Calculated properties

ordered Si0.5Ge0.5 in P3m1, (11-20)-oriented surface, 4.0-Å-thick slab passivated with hydrogen by PBE → distance between the slab's top and bottom atomic planes, not counting H 1.949 angstrom, minimum interatomic distance excluding H atoms 2.350 angstrom
ordered Sn0.25Ge0.75 in Pmn2_1, (100)-oriented surface, 8.4-Å-thick slab passivated with hydrogen by PBE → distance between the slab's top and bottom atomic planes, not counting H 6.360 angstrom, minimum interatomic distance excluding H atoms 2.468 angstrom
Si in Ia-3, (001) surface, 6.7 Å film, hydrogen-capped by r2SCAN → distance between the slab's top and bottom atomic planes, not counting H 4.475 angstrom, minimum interatomic distance excluding H atoms 2.303 angstrom
ordered Sn0.5Ge0.5 in P6_3mc, (10-10)-oriented surface, 11.1-Å-thick slab passivated with hydrogen by LDA → distance between the slab's top and bottom atomic planes, not counting H 8.545 angstrom, minimum interatomic distance excluding H atoms 2.603 angstrom
hexagonal-diamond germanium, (10-10)-oriented surface, 10.4-Å-thick slab passivated with hydrogen by PBEsol → distance between the slab's top and bottom atomic planes, not counting H 7.974 angstrom, minimum interatomic distance excluding H atoms 2.439 angstrom
4H-carborundum in P6_3mc, (10-10)-oriented surface, 5.3-Å-thick slab passivated with hydrogen by PBEsol → distance between the slab's top and bottom atomic planes, not counting H 4.419 angstrom, minimum interatomic distance excluding H atoms 1.878 angstrom
ordered Sn0.25Si0.75 in C2/m, (110)-oriented surface, 7.7-Å-thick slab passivated with hydrogen by r2SCAN → distance between the slab's top and bottom atomic planes, not counting H 7.190 angstrom, minimum interatomic distance excluding H atoms 2.352 angstrom
Ge2Si in I-4m2, (100) surface, 6.0 Å film, hydrogen-capped by PBE → distance between the slab's top and bottom atomic planes, not counting H 3.975 angstrom, minimum interatomic distance excluding H atoms 2.412 angstrom